gaseous YH(NMe2)2, name: bis(dimethylamido)hydridoyttrium | r²SCAN-D4//ωB97X-D3(BJ) (remark: not checked against measurements) | vertical ionization energy 7.12 eV | IP_ad 6.93 eV | vertical electron affinity 0.35 eV | AEA 0.55 eV | negative-ion vertical detachment energy 0.72 eV
polar o-phase (Pca21) Hf$_{0.5}$Zr$_{0.5}$O$_2$ (111) layer between two grounded Rh (111) contacts, 6 cation planes thick, ordered alloy, fcc Rh strained to fit the film, abrupt single-domain model, polarization counted from cubic fluorite, with 1/2 O added and 1/2 H added for each outermost cation at its top interface, at the bottom electrode | PBEsol with a finer k-mesh on r²SCAN+rVV10 geometries (remark: the same calculation in r2SCAN+rVV10 missed its lab check; includes any change in the interface's bonding) | n-type Schottky barrier for P away from the electrode relative to P toward it -0.09 eV